We ran DFT (LDA) on polar o-Hf0.5Zr0.5O2 with 6.25% of the cations replaced by Ga and 1.56% of the O sites left vacant as compensation (Hf15Zr15Ga2O63 SQS (one configuration), (111) film strained biaxially by -1%, collective polarization reversal, anions crossing the cation planes, Pbcm-mediated) (remark: the same calculation in r2SCAN+rVV10 missed its lab check; real films switch at far lower fields) and found that its intrinsic coercive field for forward switching, from the steepest slope of the energy path is 16.5 MV/cm and its intrinsic E_c from the steepest slope of the path (backward) is 15.3 MV/cm. When a (-201)-oriented freestanding β-Ga2O3 (C2/m) film 6 cation layers thick (hkl for a 12.2 × 3.0 × 5.8 Å cell, 2×1 in-plane cell, +2 NH3 per face per 45 Å²) is calculated with one-shot HSE06 on r2SCAN+rVV10 orbitals and geometries (remark: not checked against measurements; sensitive to the arrangement of H; the k-mesh can miss a band edge), the mean IE of the two faces is 5.36 eV, the electron affinity averaged over both surfaces is 1.15 eV and the calculated energy band gap (counting any surface states) is 4.20 eV. We ran rev-vdW-DF2 on decomposition of adsorbed Al(C2H5)2 to adsorbed Al(C2H5) and adsorbed C2H5 on Al/Sc-terminated Al3Sc(111) (remark: this method puts whole depositions too far uphill) and found that its reaction energy E_rxn, non-interacting separate adsorbates is 0.02 eV. When a hole-induced peroxide defect (self-trapped holes, net charge +2) in amorphous In-Ga-Zn oxide of atomic ratio In:Ga:Zn = 1:3:2 (on atoms within a few Å of an O site at the top of the valence band, originally bonded to Zn at 1.93 Å, Zn at 2.07 Å, In at 2.09 Å, Zn at 2.14 Å) is calculated with DFT-r2SCAN (remark: a learned potential made the glass; not checked against measurements, and a related check on crystals missed; one site in one model; the holes would rather be in the valence band), the E_c − ε(2+/0) is 1.96 eV and the ε(2+/0) − E_v is -0.18 eV.